Simulation summary

* melt-quenched amorphous In0.44Sn0.27Ga0.23Si0.06Ox: r²SCAN+rVV10 (remark: a learned potential made the glass) mass density (ρ) 6.180 g/cc, Young's modulus E 112 GPa, cation coordination number (mean) 5.37, bond length (mean) 2.052 angstrom, ΔE_form -1.90 eV per atom